Computed values

We ran WC on hexagonal VRu3 in #194 and found that its DOS within ~0.2 eV of EF is 1.367 states/eV per atom.